With r2SCAN, we obtain for a neutral V_Tl center (10-fold site) in KTl (Cmce, No. 64) (24-atom cell) (remark: doubtful: a label or description may not fit the structure that was computed) a mean outward shift of the defect site's first shell of neighbours of -0.070 Å and a largest shift of a host atom of 1.250 Å.
Calculations on a neutral Cu vacancy in CsNa2CuO2 (I4/mmm) (30-atom cell) with r2SCAN yield a mean outward shift of the defect site's first shell of neighbours of 0.121 Å and a largest shift of a host atom of 0.612 Å.
With r2SCAN, we obtain for a neutral La_Ga center in Ga2La2Sn (P4/mbm, No. 127) (30-atom cell) (remark: doubtful: the result may have an error that comes from the set-up or the analysis) a mean outward shift of the defect site's first shell of neighbours of -0.134 Å.
Calculations on a neutral In_Zn center in Ag3InZn3 (P6_3/m, No. 176) (28-atom cell) with r2SCAN yield a mean outward shift of the defect site's first shell of neighbours of 0.076 Å and a largest shift of a host atom of 0.116 Å.
With r2SCAN, we obtain for a neutral V_Pt center (next to 2 Fe, 6 Ni and 4 Pt) in FeNi5Pt6 (Cmmm, No. 65) (36-atom cell) a mean outward shift of the defect site's first shell of neighbours of -0.060 Å and a largest shift of a host atom of 0.102 Å.
Calculations on a neutral V_As center (site 2 of 5) in Al2As5In4P (P3m1, No. 156) (36-atom cell) with r2SCAN yield a mean outward shift of the defect site's first shell of neighbours of -0.189 Å and a largest shift of a host atom of 0.880 Å.
With r2SCAN, we obtain for a neutral Sb_Y center (next to 3 As and 3 Te) in As3SbTe4Y8 (R-3m, No. 166) (32-atom cell) a mean outward shift of the defect site's first shell of neighbours of 0.110 Å and a largest shift of a host atom of 0.223 Å.
With r2SCAN, we obtain for a neutral V_Y center (site 1 of 2) in InSn5Y8 (I-4, No. 82) (28-atom cell) a mean outward shift of the defect site's first shell of neighbours of -0.103 Å and a largest shift of a host atom of 0.438 Å.